Simulation summary

When a substitutional Ga impurity at the Ru site (Ga(Ru)) in cubic RuTi (Pm3̄m, no. 221) (rich limits set by the pure elements or spontaneous vacancies, ignoring other compounds) is calculated with r2SCAN (remark: not checked against measurements), the dissolution energy of Ga from bulk Ga (Ru-rich) is 1.09 eV and the dissolution energy of Ga from bulk Ga (Ti-rich) is -0.61 eV. We ran r²SCAN+rVV10 on r²SCAN geometries on an extra Ir atom in hydrogenated amorphous carbon (a-C:H) with 36% H (charge 0, mean over cells' lowest sites) (remark: not checked against measurements; the glass is a bond-switching model; charge or spin leaves the guest in some cells) and found that its heat of solution relative to bulk Ir is 1.96 eV and its solution energy relative to a free Ir atom is -5.62 eV. We ran PBEsol on r²SCAN geometries on a substitutional vanadium impurity at the Au site in cubic AuAl₂ (Fm3̄m, no. 225) (remark: not checked against measurements) and found that its solution energy of V relative to bulk V and bulk Au is 3.63 eV. When an W-atom interstitial in amorphous SiCN:H film material with hydrogen concentration of 39 at.% (charge +1, Fermi level at mid-gap, mean over cells' lowest sites) is calculated with DD-PBE0 on r²SCAN geometries (remark: not checked against measurements; the glass is a bond-switching model), the solution energy relative to a free W atom is -3.11 eV. We ran RPBE on r²SCAN geometries on Re on Rh's site in RhAl (Pm-3m) (rich limits set by the pure elements or spontaneous vacancies, ignoring other compounds) (remark: not checked against measurements) and found that its dissolution energy of Re from bulk Re (Rh-rich) is 1.50 eV and its dissolution energy of Re from bulk Re (Al-rich) is -0.09 eV. We ran HSE06 on r²SCAN geometries on Ni_i in amorphous Al₂SiO₅ (charge +1, Fermi level at mid-gap, mean over cells' lowest sites) (remark: not checked against measurements; a learned potential made the glass) and found that its solution energy relative to a free Ni atom is -2.90 eV. We ran r2SCAN on an extra W atom in amorphous HfAl2O5 (charge 0, mean over cells' lowest sites) (remark: not checked against measurements; a learned potential made the glass; the glass settled further in some cells) and found that its heat of solution relative to bulk W is 4.93 eV and its solution energy relative to a free W atom is -2.99 eV. We ran RPBE on rescaled r²SCAN geometries on S trapped at a vacancy of Si in cubic Mo₃Si (Pm3̄n, no. 223) (S next to 12 Mo, including the vacancy's formation, S taken from H2S with release of H2, removed Si referred to the pure element) (remark: not checked against measurements) and found that its energy of solution ΔE_sol (ZPE not included) is 2.93 eV and its solution energy with zero-point vibrational energy (ZPVE) evaluated at the r2SCAN level is 2.83 eV. When Cl trapped at a vacancy of C in HfC (Fm-3m) (Cl next to 6 Hf, including the vacancy's formation, Cl taken from HCl with release of H2, removed C referred to the pure element) is calculated with r2SCAN (remark: not checked against measurements), the energy of solution ΔE_sol (ZPE not included) is 1.30 eV and the zero-point-corrected energy of solution ΔE_sol is 1.31 eV. When F trapped at a vacancy of Si in CoSi2 (Fm-3m) (F next to 1 Si and 2 Co, including the vacancy's formation, F taken from HF with release of H2, removed Si referred to the pure element) is calculated with RPBE on rescaled r²SCAN geometries (remark: not checked against measurements), the energy of solution ΔE_sol (ZPE not included) is 3.32 eV and the solution energy with zero-point vibrational energy (ZPVE) evaluated at the r2SCAN level is 3.27 eV. We ran optB86b-vdW on r²SCAN geometries on a substitutional Ge impurity at the Nb site (Ge(Nb)) in trigonal Nb₂N (P3̄1m, no. 162) (remark: not checked against measurements) and found that its solution energy of Ge relative to bulk Ge and bulk Nb is 2.90 eV. When Li on Al's site in V2AlC (P63/mmc) is calculated with optB86b-vdW on r²SCAN geometries (remark: not checked against measurements), the solution energy of Li relative to bulk Li and bulk Al is 1.31 eV. When interstitial O in PtAl2 (Fm-3m) (most stable site, O next to 3 Al, host Pt displaced off the lattice sites, O taken from O2 gas) is calculated with r2SCAN (remark: not checked against measurements; the lowest interstitial has a host atom off its site, which may take a high barrier to reach; in the undisturbed crystal it would dissolve less, bind to vacancies more strongly and perhaps move faster), the energy of solution ΔE_sol (ZPE not included) is -2.34 eV and the zero-point-corrected energy of solution ΔE_sol is -2.32 eV. We ran PBEsol on r²SCAN geometries on a substitutional Rh impurity at the N site (Rh(N)) in tetragonal TiTaN₂ (I4₁/amd, no. 141) (an ordered alloy) (remark: not checked against measurements) and found that its defect formation energy of dissolved Rh, chemical potentials set by bulk Rh and N₂ is 6.12 eV. When I trapped at a vacancy of Al in cubic IrAl (Pm3̄m, no. 221) (I next to 8 Ir and 6 Al, including the vacancy's formation, I taken from I2 gas, removed Al referred to the pure element) is calculated with PBEsol on rescaled r²SCAN geometries (remark: not checked against measurements; the real crystal is probably full of vacancies, unlike this ideal one), the energy of solution ΔE_sol (ZPE not included) is 7.24 eV and the solution energy with zero-point vibrational energy (ZPVE) evaluated at the r2SCAN level is 7.26 eV. When an extra Rh atom in amorphous HfAl2O5 (charge +1, Fermi level at mid-gap, mean over cells' lowest sites) is calculated with r2SCAN (remark: not checked against measurements; a learned potential made the glass; the glass settled further in some cells), the heat of solution relative to bulk Rh is 2.18 eV and the solution energy relative to a free Rh atom is -3.23 eV.